First-principles data

[r2SCAN+rVV10] ordered Si₁.₅Ge₁.₅N₄ in Cc, +1.8% shear, axes [001] and [010]: m_e* = 0.38 m_e
[DFT (PBEsol)] BaGa2ZrO6 in P4/mmm: m_e* = 0.61 m_e
[DFT (PBEsol)] tetragonal lithium indium oxide: m_e* = 0.29 m_e
[RPBE] CdMnO₃ in I4/mcm (remark: doubtful): m_e* = 0.46 m_e
[DFT (PBE)] thallium tetrafluoroaluminate in I4/mcm, (110)-plane biaxial strain: +1.5%, cell clamped out of plane: m_e* = 0.54 m_e
[PBE+D3(BJ)] CdAl₂Te₄ in I4̄, external pressure of 4 GPa: m_e* = 0.27 m_e
[DFT (PBE)] ferroelectric orthorhombic hafnium oxide, (001) biaxial strain, ε = +1%: m_e* = 1.92 m_e
[SCAN] BaSrHfTiO6 in F-43m: m_e* = 0.67 m_e
[DFT (LDA)] arsenopyrite (iron arsenic sulfide), (100)-plane biaxial strain: -3%, cell clamped out of plane: m_e* = 2.32 m_e
[DFT (PBEsol)] pyrochlore Lu2Ti2O7 in Fd-3m, at 4 GPa: m_e* = 0.93 m_e
[DFT (LDA)] rutile titanium dioxide (remark: doubtful): m_e* = 0.78 m_e; vs measured: TiO2 (anatase, I41/amd): electron mass 1 m_e (approximate)
[rSCAN] PbZnTe2 in P-4m2: m_e* = 0.24 m_e
[DFT (PBEsol)] NaCuBr₂ in R3̄m: m_e* = 0.24 m_e
[r2SCAN+D3(BJ)] InGaS2 in R3m: m_e* = 0.19 m_e
[PBE+D3] Al5P3As2 in I-4m2 (remark: doubtful): m_e* = 0.38 m_e
[DFT (PBE)] MgZn₂O₃ in Imm2, ε_[010] = -1%, uniaxial: m_e* = 0.23 m_e
[DFT (LDA)] Zn₃O₂S in Imm2: m_e* = 0.15 m_e
[DFT (PBE)] YLuTa2O8 in P2: m_e* = 2.11 m_e
[DFT (PBEsol)] I2O5 in P21/c, -3% biaxial strain in the (010) plane: m_e* = 0.81 m_e
[DFT (PBE)] cubic perovskite calcium stannate in Pm3̄m: m_e* = 0.23 m_e
[AM05] ScInSi₂O₇ in C2/m: m_e* = 0.50 m_e
[DFT (PBEsol)] Li₈SiGeO₈ in Amm2: m_e* = 0.63 m_e
[DFT (PBEsol)] Y₂Sc₂AlN₅ in Cm, ε_[100] = -3.6%, uniaxial: m_e* = 0.26 m_e
[GFN1-xTB (tight binding)] ordered Mo₀.₇₅W₀.₂₅S₂ in Pmm2 (remark: doubtful: it relaxed to a cell whose proportions differ from the given one's by over 8%): m_e* = 0.83 m_e